Calculated properties

Crystal & System & Functional & Remark & Mean F-Si ICOHP for added F bonded to 1 Si [eV] & Mean ICOBI per F–Si bond, added F with 1 Si neighbours \\
\hline
β-Si₃N₄(10-10) terminated by 4.5 NH₂ and 4.5 NH per nm², after substitution of 4.5 NH₂ per nm² by F & 1.32 nm² cell & r2SCAN+rVV10 & from a provisional projection & -8.79 & 0.65 \\